Computed values

We ran a dielectric-dependent hybrid + spin-orbit coupling on the β-Al0.75In0.25GaO3/β-Al1.5In0.25Ga0.25O3 interface, (−201) orientation, at the in-plane lattice constant of β-Al1.25In0.5Ga0.25O3 (remark: this method failed a lab check: barrier for holes) and found that its hole barrier from the first layer into the second is 0.265 eV. We ran r²SCAN+rVV10 on P-3m1 Ta2C(10-10) on Fm-3m CaO(100) and found that its shortest distance across is 2.14 Å and its interface dipole is 3.22 eV. When LaS(100) deposited on V2GaC(0001), fit 2 is calculated with r²SCAN+rVV10, the work of separation is 2.06 J/m², the shortest distance across is 2.41 Å and the contact potential is -2.85 eV. When R-3 MnTiO3(0001) on P6322 BaAl2O4(0001) is calculated with r²SCAN+rVV10 with HSE06 band edges, the valence offset (film less substrate) is 1.49 eV and the conduction offset (film less substrate) is -0.791 eV. When a-Al0.5Y0.5O0.91N0.39 deposited on 4H-SiC is calculated with r²SCAN (remark: a learned potential made the glass), the insulator density is 4.11 g/cm³ and the insulator's optical permittivity is 3.88. When YCu5(10-10) deposited on YNbO4(010) is calculated with r²SCAN+rVV10 (remark: this method failed a lab check: work of separation), the work of separation is 1.47 J/m². We ran r²SCAN+rVV10 on RuO2(100) deposited on Hf3AlN(010) and found that its work of separation is 7.19 J/m², its shortest distance across is 2.00 Å and its contact potential is 1.46 eV. We ran r²SCAN+rVV10 with HSE06 band edges on BeO(10-10) covered by NaF(100), fit 2 and found that its valence offset (film less substrate) is -1.98 eV and its conduction offset (film less substrate) is -2.74 eV. When FeCo(110) on top of KH(110) is calculated with r²SCAN+rVV10 with HSE06 band edges (remark: this method failed a lab check: a barrier's change between two metals on one substrate), the electron barrier is 0.504 eV and the hole barrier is 4.00 eV. When Ni3Se2(01-12) on top of zinc-blende BN(110) is calculated with r²SCAN+rVV10 with HSE06 band edges (remark: this method failed a lab check: a barrier's change between two metals on one substrate), the electron barrier is 2.74 eV and the hole barrier is 3.05 eV. We ran r²SCAN on BaCuAlSi2S7 (P31) and found that its magnetic moment is 0.0 μB per atom. We ran r²SCAN+rVV10 with HSE06 band edges on YOF(0001) covered by hexagonal BN(0001) and found that its valence offset (film less substrate) is 0.888 eV and its conduction offset (film less substrate) is -0.254 eV. We ran r²SCAN on MgAl2Te2O10 (P42/mnm) and found that its density is 5.42 g/cm³, its energy above competing phases is 24 meV/atom and its cohesive energy is 4.90 eV/atom. When Ti3Se4(10-10) on top of CaO(100) is calculated with r²SCAN+rVV10 with HSE06 band edges (remark: this method failed a lab check: a barrier's change between two metals on one substrate), the electron barrier is 1.27 eV and the hole barrier is 4.04 eV. We ran r²SCAN+rVV10 on PbFI on MoO3 (remark: unreliable, as it has next to no gap) and found that its binding energy is 7.53 meV/Å², its spacing is 3.22 Å and its interface dipole is -0.365 eV. We ran r²SCAN+rVV10 with HSE06 band edges on CaAl4O7(100) covered by BeO(10-10) and found that its valence offset (film less substrate) is 0.0712 eV and its conduction offset (film less substrate) is 3.79 eV. We ran r²SCAN+rVV10 on Mo(110) on Nb2O5(100) (B-type pentoxide structure) (remark: this method failed a lab check: a work of adhesion's change between two substrates) and found that its work of separation is 2.13 J/m², its work of adhesion (at most twice the metal's surface energy) is 2.13 J/m² and its contact angle is 112 degrees. When CdIn2GeN4 (I-42m) is calculated with r²SCAN, the density is 6.83 g/cm³, the energy above competing phases is 16 meV/atom and the cohesive energy is 3.70 eV/atom. We ran r²SCAN+rVV10 with HSE06 band edges on Fm-3m NaCl(100) on P63/mmc CuScO2(11-20) and found that its valence offset (film less substrate) is -2.52 eV and its conduction offset (film less substrate) is 0.510 eV. We ran r²SCAN+rVV10 on Sb(0001) deposited on PbF2(111) and found that its shortest distance across is 3.44 Å and its interface dipole is 0.169 eV. When the HfN/SiGe(100) metal-semiconductor junction is calculated with r²SCAN, the interface energy is 1.18 J/m². When Be(0001) deposited on 4H SiC(10-10) is calculated with r²SCAN+rVV10 (remark: this method failed a lab check: work of separation), the work of separation is 2.75 J/m². When Sc2BO (P-3m1) (partner: Mg(0001)) is calculated with r²SCAN, the work of adhesion to Mg(0001) by r2SCAN is 1.97 J/m² and the wetting ratio with Mg(0001) by r2SCAN is 1.62. When Immm V3B4(001) on C2/m Ga2O3(100) is calculated with r²SCAN+rVV10 with HSE06 band edges (remark: this method failed a lab check: a barrier's change between two metals on one substrate), the electron barrier is -0.199 eV and the hole barrier is 4.37 eV.